HSE06 run on Mg2GeSiP4 (space group I-4), on the lattice of Mg2SnSiP4 (remark: without LO-TO splitting) finished: highest Γ-point phonon frequency = 440 cm⁻¹